* Σ = 7 (0001) twist boundary in ruthenium containing a monovacancy at its most confined site: r2SCAN (on a learned potential's structure, lead ang: 27) area-specific resistance 0.6184 fΩ m²